When gas-phase dissociative electron capture by Mo(allyl) producing allyl⁻ and a free Mo atom is calculated with B2GP-PLYP-D3(BJ)//ωB97X-D3(BJ) (remark: not checked against measurements), the E_th (thermochemical, 0 K) is 1.54 eV.

We ran ωB97M-V//ωB97X-D3(BJ) on gaseous Sn(CF3) (name: (trifluoromethyl)tin) and found that its weight of Sn-centered 5p orbitals in the relaxed anion's excess-electron orbital is 96 % and its r_rms of the extra electron's orbital in the relaxed anion is 2.0 Å.

We ran r2SCAN with HSE06 band edges on Fe_i in B4C (boron carbide) (space group #8) (remark: a lower state may be missing) and found that its highest stable charge q is 2 e and its q_min (lowest stable charge state) is -2 e.

When the H* adlayer on a tetragonal MoSi2(110) slab (Mo/Si termination) (1.25 nm² cell) is calculated with rev-vdW-DF2 (remark: not checked against measurements; the surface itself rearranges), the average formation energy per adsorbate at a coverage of 16.8 nm⁻², relative to gas-phase H2 is -0.16 eV.

When Cl_i in Al-Sc compound Al2Sc (space group #227) is calculated with LAK + defect scattering theory (remark: not checked against measurements), the residual resistivity per atomic percent in the dilute limit is 31.5 μΩ cm per at.%.

We ran transition-state theory with Eckart tunneling on PW6B95-D3(BJ)//ωB97X-D3(BJ) on the vapor-phase reaction of (acetylacetonato)(1,5-cyclooctadiene)iridium with H2 yielding IrH2(acac)(cod) (acac: acetylacetonate, cod: 1,5-cyclooctadiene) (remark: the same calculation in ωB97M-V missed its lab check on rates; may be far slower at low pressure) and found that its log₁₀[k_∞(100 °C)/(cm³ molec⁻¹ s⁻¹)] is -21.5, its log₁₀[k_∞(200 °C)/(cm³ molec⁻¹ s⁻¹)] is -19.5, its log₁₀[k_∞(300 °C)/(cm³ molec⁻¹ s⁻¹)] is -18.2 and its log₁₀[k_∞(400 °C)/(cm³ molec⁻¹ s⁻¹)] is -17.3.

We ran B2GP-PLYP-D3(BJ)//ωB97X-D3(BJ) on the gas-phase dissociative electron attachment e⁻ + MoCp(CO)2(NO) → MoCp(CO)(NO)⁻ + CO (remark: not checked against measurements; spin-contaminated) and found that its E_th (thermochemical, 0 K) is 1.28 eV.

We ran harmonic transition-state theory on rev-vdW-DF2 on the decomposition of adsorbed Ta(CH3)3Cl to adsorbed Ta(CH3)3 and adsorbed Cl on the nitrogen-terminated (10-11) face of ε-TaN (remark: this method missed its lab check on barriers) and found that its log10(k_f/s⁻¹) at 200 °C is 11.3, its log10(k_f/s⁻¹) at 300 °C is 11.5, its log10(k_f/s⁻¹) at 400 °C is 11.6 and its log10(k_rev/s⁻¹) at 300 °C, per site at unit coverages is 6.0.

We ran ωB97M-V//ωB97X-D3(BJ) on the AlCl2⁺ + Cl + 2e⁻ channel in electron ionization of gaseous AlCl3 (remark: not checked against measurements) and found that its E_th (thermochemical, 0 K) is 12.74 eV.

When the H_i-C_O complex in α-quartz silica (charge 0, spin 1/2, about C1 symmetry, nucleus: O with 2 Si at 1.61 to 1.62 Å, 2.79 Å from the atom with the most spin) is calculated with PBEsol on HSE06 geometries, the ¹⁷O hyperfine coupling (A_xx + A_yy + A_zz)/3 is -2.04 MHz, the electron–nuclear dipolar coupling constant T for ¹⁷O (A∥ = A_iso + 2T) is -4.22 MHz, the ¹⁷O quadrupolar coupling constant C_Q is -4.78 MHz and the N↑ − N↓ in the atom's Voronoi cell is 0.025 electrons.

When an In atom (with a share of the trapped electrons; neighbours O at 2.14 and 2.20 Å; nearest metal Zn at 2.62 Å; 3.81 Å from the defect) at an O vacancy holding one H (charge -1; as H on metal; the missing O was bonded to 1 Ga and 2 Zn; nearest metals Ga at 1.9 Å, Zn at 2.0 Å, Zn at 2.5 Å, Zn at 3.5 Å and Zn at 3.6 Å) in a-InGaZnO (In:Ga:Zn = 1:1:4) is calculated with r2SCAN (remark: a learned potential made the glass; metals trap two of the electrons, and in HSE06 such forms are almost never as stable as charge +1; includes a lasting rearrangement of the glass), the increase in s-electron count within the atomic sphere relative to the same atom without the defect is 0.40.

When an isolated system of one neutral xenon atom and one neutral bismuth atom (lowest electronic state found, head-on collision, by centre-of-mass energy) is calculated with scalar-relativistic LDA (remark: not checked against measurements), the apsis of the collision at 300 eV is 1.066 Å, the apsis of the collision at 1000 eV is 0.795 Å and the apsis of the collision at 3000 eV is 0.582 Å.

When L21 Ni2HfGa (r2SCAN structure) is calculated with LAK + Boltzmann transport with a constant mean free path (remark: the same calculation in r2SCAN missed its lab check; the mean Hall coefficient's sign depends on the scattering that is assumed), the weak-field ordinary Hall coefficient at 295 K is -0.035 ×10⁻¹⁰ m³/C.

We ran r2SCAN+rVV10//rev-vdW-DF2 on ring fragment cyclo[C(C(CH2)2)CCHC(CH3)CHCH] adsorbed on the Ru(10-15) facet (remark: the same calculation in rev-vdW-DF2 missed its lab check) and found that its energy of formation from CH4(g) and H2(g) is 7.54 eV.

We ran ωB97M-V//ωB97X-D3(BJ) on the gas-phase dissociative ionization e⁻ + Nb(O)H2 → NbH2 + O⁺ + 2 e⁻ (remark: not checked against measurements) and found that its E_th (thermochemical, 0 K) is 21.44 eV.

When the reaction Si-O + H2O → Si-OH + H-O of one molecule with one Si-O bond in vitreous ZrSiO4 (at one 1.67 Å bond picked as typical, with the attacked Si bonded to 4 O, and the leaving O to 1 Si and 2 Zr at angles of 126° and 129° to the bond, with the molecule beside it, before it reacts) is calculated with r2SCAN+rVV10 (remark: a learned potential made the glass; other bonds change too), the Si–O distance (attacked atom to leaving atom) is 1.63 Å, the Si···O separation of the attacked centre and the guest molecule's O is 3.22 Å, the distance between the O of the molecule and the transferred H is 1.00 Å and the interatomic distance between the departing O and the migrating H is 4.15 Å.